DFT results

| Compound | Symmetry | Case | Functional | Remark | Result |
|---|---|---|---|---|---|
| γ-Zn8Cu5 | - | Cu_{Zn}× defect (11-fold site), Zn-rich limit, 26-atom supercell | DFT (PBEsol) | doubtful: it includes the strain energy of another functional's geometry | defect formation energy 0.6 eV |
| TiHf5C6(100) surface | C2/m | slab thickness = 14.5 Å | DFT (PBE) | doubtful: it includes the strain energy of another functional's geometry | surface energy σ 3.7 J m⁻² |